When an interstitial H atom (H(i)) in rhombohedral Pt4Al3Ge4 (No. 166) is calculated with r2SCAN, the ΔM_tot of the cell on adding one H atom is 0.00 μ_B.
We ran r2SCAN on an interstitial H atom (H(i)) in orthorhombic CoPd2 (No. 71) and found that its ΔM_tot of the cell on adding one H atom is -0.31 μ_B and its decrease in total magnetic moment on adding one H atom is 0.31 μ_B.
When interstitial H in V2Pd (Fmmm) is calculated with r2SCAN, the ΔM_tot of the cell on adding one H atom is 0.01 μ_B.
We ran LAK on interstitial H in Be2GaSi2N5 (Cc) and found that its ΔM_tot of the cell on adding one H atom is 1 μ_B.
When an interstitial H atom (H(i)) in cubic BaBi3 (No. 221) is calculated with r2SCAN+rVV10, the ΔM_tot of the cell on adding one H atom is 0.00 μ_B.
When an interstitial H atom (H(i)) in tetragonal Ni2GaGe3 (No. 115) is calculated with r2SCAN, the ΔM_tot of the cell on adding one H atom is 0.00 μ_B.
We ran r2SCAN on an interstitial H atom (H(i)) in orthorhombic BeSiN2 (No. 26) and found that its ΔM_tot of the cell on adding one H atom is 1 μ_B.
We ran revTPSS on an interstitial H atom (H(i)) in tetragonal NbGeSb (No. 129) and found that its ΔM_tot of the cell on adding one H atom is 0.00 μ_B.
When an interstitial H atom (H(i)) in monoclinic HfNb11N20 (No. 6) is calculated with r2SCAN, the ΔM_tot of the cell on adding one H atom is 0.00 μ_B.
We ran r2SCAN on an interstitial H atom (H(i)) in tetragonal Y4MgAs4Te (No. 139) and found that its ΔM_tot of the cell on adding one H atom is 0.00 μ_B.
We ran r2SCAN on an interstitial H atom (H(i)) in rock-salt VC (No. 225) and found that its ΔM_tot of the cell on adding one H atom is 0.00 μ_B.
When an interstitial H atom (H(i)) in cubic Sc6Cu23 (No. 225) is calculated with r2SCAN, the ΔM_tot of the cell on adding one H atom is 0.00 μ_B.
When an interstitial H atom (H(i)) in tetragonal MgBeSi2N4 (No. 82) is calculated with r2SCAN, the ΔM_tot of the cell on adding one H atom is 1 μ_B.
We ran r2SCAN+rVV10 on an interstitial H atom (H(i)) in monoclinic Bi4As3Te (No. 6) and found that its ΔM_tot of the cell on adding one H atom is 0.00 μ_B.
When an interstitial H atom (H(i)) in purple plague (AuAl2) (No. 225) is calculated with revTPSS, the ΔM_tot of the cell on adding one H atom is 0.00 μ_B.
We ran r2SCAN on an interstitial H atom (H(i)) in L12 Fe3Al (No. 221) and found that its ΔM_tot of the cell on adding one H atom is -0.03 μ_B and its decrease in total magnetic moment on adding one H atom is 0.03 μ_B.
We ran BEEF-vdW on an interstitial H atom (H(i)) in cubic Ca6Mg23 (No. 225) and found that its ΔM_tot of the cell on adding one H atom is 0.00 μ_B.
We ran revTPSS on an interstitial H atom (H(i)) in cubic MoTc2Si (No. 225) and found that its ΔM_tot of the cell on adding one H atom is 0.00 μ_B.
We ran r2SCAN on an interstitial H atom (H(i)) in cubic Y6Ni16SnGe6 (No. 225) and found that its ΔM_tot of the cell on adding one H atom is 0.00 μ_B.
When an interstitial H atom (H(i)) in cubic Pt4ZnSn7 (No. 215) is calculated with BEEF-vdW, the ΔM_tot of the cell on adding one H atom is 0.00 μ_B.
We ran r2SCAN on an interstitial H atom (H(i)) in orthorhombic W4CoNiB4 (No. 47) and found that its ΔM_tot of the cell on adding one H atom is 0.00 μ_B.
We ran r2SCAN on an interstitial H atom (H(i)) in chalcopyrite MgSiN2 and found that its ΔM_tot of the cell on adding one H atom is 1 μ_B.
We ran BEEF-vdW on an interstitial H atom (H(i)) in cubic Ba6Mg19Al4 (No. 216) and found that its ΔM_tot of the cell on adding one H atom is 0.00 μ_B.
When an interstitial H atom (H(i)) in tetragonal LaRh2P2 (No. 129) is calculated with r2SCAN, the ΔM_tot of the cell on adding one H atom is 1.19 μ_B.